According to r2SCAN, the (100) surface of Ti2C [Pnma] (19.8 Å film) has a specific surface energy of 2.81 J/m^2.
At the mBEEF level, orthorhombic Cu2SiS2Se (010) [Imm2] (5.5 Å slab) (remark: doubtful: it includes the strain energy of another functional's geometry) shows a specific surface energy of 0.24 J/m^2.
At the LDA level, orthorhombic Y2Ge3 (001) [Immm] (12.5 Å slab) (remark: doubtful: it includes the strain energy of another functional's geometry) shows a specific surface energy of 1.89 J/m^2.
According to vdW-DF-cx, monoclinic Sc4ZrRh (110) [C2/m] (12.6 Å slab) (remark: doubtful: it includes the strain energy of another functional's geometry) has a specific surface energy of 1.83 J/m^2.
According to HSE03, orthorhombic La3AuAg3 (010) [Imm2] (9.4 Å slab) (remark: doubtful: it includes the strain energy of another functional's geometry) has a specific surface energy of 0.89 J/m^2.
According to MACE-MPA-0 (machine-learned potential), the (100) surface of SrTeO4 [Pbcn] (8.4 Å film) has a specific surface energy of 0.91 J/m^2.
According to SevenNet-l3i5 (machine-learned potential), tetragonal NiZnAs (001) [P4/nmm] (16.6 Å slab) has a specific surface energy of 0.46 J/m^2.
At the HSE06 level, the (11-20) surface of Sc2SbTe [P63/mmc] (6.1 Å film) (remark: doubtful: it includes the strain energy of another functional's geometry) shows a specific surface energy of 0.95 J/m^2.